crystal & space group & system & functional & remark & conduction band minimum below the vacuum level [eV] \\
\hline
BeCdSn₂As₄ (beryllium cadmium tin arsenide) & I-4, No. 82 & (100)-oriented surface, 14.5 Å thick & r2SCAN+rVV10 & - & 3.9 \\
In₂MnZr₂S₆ (indium manganese zirconium sulfide) & C2/m, No. 12 & (010)-oriented surface, 5.4 Å thick & r²SCAN & not the ground state & 4.4 \\
BeCdSSe & P3m1 & (11-20) surface, 9.5 Å film & r²SCAN & - & 3.5 \\
Ba2HgAsBi & Cmc21 & (100) surface, 7.2 Å film & HSE12 & - & 2.5 \\
Na₂CN₂ & C2/m, No. 12 & (100)-oriented surface, 7.1 Å thick & LDA & - & 2.2 \\
CsKPdH₂ (cesium potassium palladium hydride) & I4mm, No. 107 & (110)-oriented surface, 9.0 Å thick & r²SCAN & - & 1.4 \\
BaZnOS & Pca2₁, No. 29 & (100)-oriented surface, 6.2 Å thick & HSEsol & - & 1.6 \\
Be₂Zn₃SSe₄ & Cm, No. 8 & (010)-oriented surface, 7.6 Å thick & r²SCAN & - & 3.0 \\
Rb₂NaRhF₆ (rubidium sodium rhodium fluoride) & Fm-3m, No. 225 & (110)-oriented surface, 12.0 Å thick & HSE06 & - & 2.5 \\
HfTiSnS6 & Cm & sheet, 3 layers & LDA & doubtful & 6.1 \\
Hf₂ZrS₂Se₄ & C2/m, No. 12 & freestanding sheet, 1L & vdW-DF3-opt2 & - & 5.3 \\
SrScAgTe₃ (strontium scandium silver telluride) & P2₁/m, No. 11 & (010)-oriented surface, 8.5 Å thick & r²SCAN & - & 3.5 \\
Ca₃Al₂O₆ (calcium aluminum oxide) & I4/mmm, No. 139 & (101)-oriented surface, 10.8 Å thick & HSE06 & - & 1.6 \\
ordered Ga₀.₆Al₀.₄As & I-4m2, No. 119 & (100)-oriented surface, 4.0 Å thick & TM & - & 3.7 \\
BaAgVTe₃ (barium silver vanadium telluride) & P2₁/m, No. 11 & (100)-oriented surface, 7.8 Å thick & HSE06 & - & 4.0 \\
Sr₂ZnPAs & Cmc2₁, No. 36 & (110)-oriented surface, 8.2 Å thick & optB88-vdW & - & 2.3 \\
Co2Ge3O8 & C2/m & (110) surface, 14.7 Å film & PBEsol & - & 5.4 \\
O′3-type Na₃SbCo₂O₆ & - & (010)-oriented surface, 4.5 Å thick & r2SCAN+rVV10 & doubtful: the run may have ended in a false, metastable or unconverged electronic or spin state & 3.1 \\
SrGeN2 & P21/c & (001) surface, 13.1 Å film & r²SCAN & - & 1.5 \\
GeSc₂Te₄ & I-4m2, No. 119 & (100)-oriented surface, 8.8 Å thick & HSE06 & - & 3.8 \\
RaAg2SnS4 & I222 & (010) surface, 7.2 Å film & HSE12s & - & 3.7 \\
AlP₃ (aluminum phosphide) & R-3m, No. 166 & (11-20)-oriented surface, 10.6 Å thick & r²SCAN & - & 5.0 \\
ordered In₀.₆Ga₀.₄P₀.₂Sb₀.₈ & Imm2, No. 44 & (010)-oriented surface, 8.8 Å thick & PBEsol & - & 4.4 \\
ScAl₅N₆ (scandium aluminum nitride) & P31m, No. 157 & (10-10)-oriented surface, 14.3 Å thick & HLE16 & - & 2.9 \\
SrMn2F6 & P-31m & (10-11) surface, 10.5 Å film & HSE06 & - & 2.0 \\
OsBiSe & P21/c & (010) surface, 12.8 Å film & HISS & - & 4.4 \\
Cs₂CdAsH & P2₁/m, No. 11 & (100)-oriented surface, 21.7 Å thick & optB88-vdW & - & 0.3 \\
FeSeS & P2₁/c, No. 14 & (010)-oriented surface, 5.5 Å thick & PBEsol & - & 4.6 \\
AgGa₂AsSe₂ & I-4m2, No. 119 & (100)-oriented surface, 10.0 Å thick & HSE12 & - & 4.4 \\
Mg2HgSe3 & Cc & (010) surface, 12.7 Å film & r²SCAN & - & 4.2 \\
ordered Mg₀.₄Zn₀.₆S₀.₈Se₀.₂ & Cm, No. 8 & (010)-oriented surface, 7.8 Å thick & PBEsol & - & 3.5 \\
W2Mo3Se10 & - & sheet & LDA & - & 4.1 \\